Calculated properties

hexagonal Ti$_{2}$Sn in P6$_{3}$/mmc, no. 194, substitutional magnesium impurity at the titanium site (Mg$_{\mathrm{Ti}}$) (11-fold site), sublattice concentration 1/24 by r²SCAN+SOC -> electronic density of states near the Fermi level (within about 0.4 eV) 0.834 states/eV per atom
AlB2-type YB2 in P6/mmm, Se substituting for B, 1 in 36 by r2SCAN -> electronic density of states near the Fermi level (within about 0.4 eV) 0.285 states/eV per atom
tetragonal RuRhCo in I4mm, no. 107, neutral rhodium vacancy (V$_{\mathrm{Rh}}$), cell size N$_{atoms}$ = 27 by HSE06 (remark: doubtful: the run may have ended in a false, metastable or unconverged electronic or spin state) -> electronic density of states near the Fermi level (within about 0.4 eV) 0.677 states/eV per atom, spin polarization near E$_{F}$ 5.76 %, net spin magnetization integrated over the cell 34.83 μ_B, largest local magnetic moment (spin contribution) 2.428 μ_B
trigonal Ti$_{2}$Pd$_{3}$In in P$\bar{3}$m1, no. 164, substitutional zirconium impurity at the titanium site (Zr$_{\mathrm{Ti}}$) (next to 3 In, 8 Pd and 3 Ti), sublattice concentration 1/12 by r2SCAN -> electronic density of states near the Fermi level (within about 0.4 eV) 0.835 states/eV per atom